{"compound": "Cd2SeTe", "space_group": "Cm", "system": "As substituting for Te (site 3 of 4), 25% As", "method": "HSE06", "theoretical largest gap near EF [eV]": 0.726, "theoretical HOMO-LUMO gap [eV]": 0.000}
{"compound": "Ba₂CaPd₃O₆", "space_group": "Fmmm", "system": "Ga at the Pd position (site 2 of 2), substitution level 1/6", "method": "HSE06", "length of lattice vector a [angstrom]": 8.741, "unit cell dimension b [angstrom]": 11.75, "lattice constant c [angstrom]": 15.01, "average distance from the dopant site to its 4 nearest neighbors [angstrom]": 1.945, "ΔV/V (per-atom volumes) [%]": 1.879}
{"compound": "MoNi₂Si₃", "space_group": "R3m", "system": "Sb at the Si position (site 2 of 3), substitution level 1/12", "method": "SevenNet-l3i5 (machine-learned potential)", "substitution energy [eV]": 1.0}
{"compound": "L12 TiPd₃", "method": "optB88-vdW", "electronic density of states near the Fermi level (within about 0.4 eV) [states/eV per atom]": 0.890}
{"compound": "zircon (ZrSiO₄)", "system": "As at the Si position, substitution level 1/6", "method": "PET-OMat-S (machine-learned potential)", "substitution energy [eV]": 5.9}
{"compound": "NaO(11-20)", "space_group": "P6₃/mmc", "system": "film 5.5 angstroms in thickness", "method": "r²SCAN+D4", "theoretical Eg [eV]": 2.2}
{"compound": "fluorite-type AuAl₂", "system": "Sn at the Au position, 12.5% Sn-doped", "method": "PBEsol", "electronic density of states near the Fermi level (within about 0.4 eV) [states/eV per atom]": 0.240}
{"compound": "Ti₅FeN₆", "space_group": "C2/m", "method": "PBEsol", "remark": "not the ground state", "total magnetic moment per atom [μB/atom]": 0.3}
{"compound": "stannite Cu₂HgGeS₄", "space_group": "I-42m", "system": "P at the Hg position, substitution level 1/4", "method": "HSE06", "remark": "doubtful: the run may have ended in a false, metastable or unconverged electronic or spin state", "theoretical HOMO-LUMO gap [eV]": 0.000, "total magnetic moment per cell [μ_B]": 0.500, "highest spin magnetic moment among all atomic sites [μ_B]": 0.179}
{"compound": "InAlPSb", "space_group": "P3m1", "system": "(11-20) surface, 10.6 Å film", "method": "HSE06", "electron affinity (EA) [eV]": 3.7}
{"compound": "wurtzite ZnS", "space_group": "P63mc", "system": "Sb substituting for Zn, 25% Sb", "method": "HSE06", "remark": "doubtful", "total magnetic moment per cell [μ_B]": 0.125, "highest spin magnetic moment among all atomic sites [μ_B]": 0.035}
{"compound": "Sc₅GeTe₅(100)", "space_group": "C2/m", "system": "film 12.1 angstroms in thickness", "method": "LDA", "E_vac − EF [eV]": 4.2}